Simulation summary

compound	method	remark	result
Σ5 (430)/(100)[001] asymmetric tilt grain boundary in bcc Ta	GGA-PBEsol	the same calculation in r2SCAN missed its lab check	grain boundary energy per unit area 1.605 J/m^2
the asymmetric 51.7° grain boundary (6 -8 5)/(2 0 -1) (Σ25) in CsCl-type NiAl	GGA-PBEsol	not checked against measurements; may depend on the cell's size	grain boundary energy per unit area 1.13 J/m^2
Σ31 (7-32)[11-2] symmetric tilt grain boundary in fcc Al	RPBE	the same calculation in r2SCAN missed its lab check	grain boundary energy per unit area 0.424 J/m^2
(31-41) twin boundary in WC-type WC	r²SCAN	not checked against measurements	grain boundary energy per unit area 3.717 J/m^2; ΔV/A 0.20 angstrom
the Σ5 (001) twist grain boundary in diamond-cubic C	GGA-PBEsol	not checked against measurements	grain boundary energy per unit area 4.667 J/m^2
8.9°[111] (0 1 -1)/(1 5 -6) ATGB in fcc Rh	RPBE	not checked against measurements; a lower structure may exist	grain boundary energy per unit area 1.03 J/m^2
β-Sn STGB with boundary plane (332) and tilt axis [1-10]	r²SCAN	this method missed its lab check; r2SCAN puts another bulk phase lower; sensitive to the k-points	grain boundary energy per unit area 0.173 J/m^2; ΔV/A 0.29 angstrom
50° asymmetrical (-3 0 1)//(-5 -1 8) boundary in C11b-structured WSi2	GGA-PBEsol	not checked against measurements; a lower structure may exist	grain boundary energy per unit area 2.33 J/m^2
Σ41 (443)[1-10] symmetric tilt grain boundary in CsCl-type IrAl	GGA-PBEsol	not checked against measurements; may depend on the cell's size	grain boundary energy per unit area 1.416 J/m^2
Σ25 (430)[001] symmetric tilt grain boundary in CsCl-type RhAl	r²SCAN	not checked against measurements	grain boundary energy per unit area 1.488 J/m^2; ΔV/A 0.36 angstrom
asymmetric 52.2° grain boundary (3 -4 0)/(2 -11 10) (Σ75) in bcc Mo	r²SCAN	not checked against measurements	grain boundary energy per unit area 2.03 J/m^2
the Σ7 (312) twin boundary in B20 CoSi	RPBE	not checked against measurements	grain boundary energy per unit area 1.098 J/m^2
Σ11(113)[1-10] symmetric tilt GB in fcc Ir	r²SCAN	this method missed its lab check	grain boundary energy per unit area 0.605 J/m^2; ΔV/A 0.13 angstrom
asymmetric 40.5° grain boundary (5 -14 3)/(-5 -13 6) (Σ23) in L12 Al3Sc	GGA-PBEsol	not checked against measurements	grain boundary energy per unit area 1.15 J/m^2
(223)[1-10] symmetric tilt CSL boundary (Σ = 17) in B1-phase TaC	RPBE	not checked against measurements	grain boundary energy per unit area 2.090 J/m^2
Σ13 (431)[-111] symmetric tilt grain boundary in CsCl-type RuAl	r²SCAN	not checked against measurements	grain boundary energy per unit area 1.595 J/m^2; ΔV/A 0.31 angstrom
Σ83 (119)[1-10] symmetric tilt grain boundary in diamond-cubic Ge	r²SCAN	not checked against measurements; a lower structure may exist; may depend on the cell's size	grain boundary energy per unit area 0.488 J/m^2; ΔV/A 0.18 angstrom
Σ3 (110)/(114)[1-10] asymmetric tilt grain boundary in fcc Ag	RPBE	the same calculation in r2SCAN missed its lab check	grain boundary energy per unit area 0.222 J/m^2
asymmetric 24.2° tilt grain boundary about [0001], (8 -9 1 0)/(2 -1 -1 0) in hcp Ru	GGA-PBEsol	not checked against measurements	grain boundary energy per unit area 2.19 J/m^2
asymmetric 46.4° grain boundary (12 -11 5)/(16 -3 -5) (Σ29) in bcc W	RPBE	not checked against measurements	grain boundary energy per unit area 2.49 J/m^2
asymmetric 40.5° grain boundary (5 -14 3)/(-5 -13 6) (Σ23) in fcc Cu	RPBE	not checked against measurements	grain boundary energy per unit area 0.85 J/m^2
Σ3 (112)[1-10] symmetric tilt grain boundary in rock-salt MgO	HSE	not checked against measurements	grain boundary energy per unit area 2.153 J/m^2
Σ9 (771)/(-5-57)[1-10] asymmetric tilt grain boundary in diamond-cubic Si	r²SCAN	not checked against measurements; a lower structure may exist; may depend on the cell's size	grain boundary energy per unit area 0.524 J/m^2; ΔV/A 0.12 angstrom
Σ3 (110) twist grain boundary in rock-salt TiC	RPBE	not checked against measurements	grain boundary energy per unit area 2.403 J/m^2
twin boundary on (41-52) in WC-type TaN	RPBE	not checked against measurements; a lower structure may exist	grain boundary energy per unit area 2.818 J/m^2
asymmetric 48.2° grain boundary (5 -7 1)/(-1 -1 1) (Σ15) in fluorite NiSi2	RPBE	not checked against measurements	grain boundary energy per unit area 0.81 J/m^2
the (433) twin boundary in C11b MoSi2	RPBE	not checked against measurements	grain boundary energy per unit area 1.608 J/m^2
the (-401) twin boundary in β-Ga2O3	HSE	not checked against measurements	grain boundary energy per unit area 0.974 J/m^2
Σ43 (335)[1-10] symmetric tilt grain boundary in fcc Au	RPBE	the same calculation in r2SCAN missed its lab check; a lower structure may exist	grain boundary energy per unit area 0.244 J/m^2
Σ25 (430)[001] symmetric tilt grain boundary in bcc Nb	r²SCAN	this method missed its lab check	grain boundary energy per unit area 0.705 J/m^2; ΔV/A 0.13 angstrom
[1-210]-tilt (10-15) symmetric grain boundary in hexagonal close-packed hafnium	RPBE	the same calculation in r2SCAN missed its lab check; may depend on the cell's size	grain boundary energy per unit area 0.917 J/m^2
Σ7 (0001) twist grain boundary in hcp Re	GGA-PBEsol	the same calculation in r2SCAN missed its lab check	grain boundary energy per unit area 0.954 J/m^2